Computed values

SbO₂ [R32]
functional: r²SCAN+rVV10
magnetic moment per atom: 0.00 Bohr magnetons per atom